crystal; symmetry; system; theory; conduction band minimum below the vacuum level [eV]
ordered Ga0.5Al0.5N; P3m1; (11-20) slab, 7.8 Å thin film; LDA; 3.74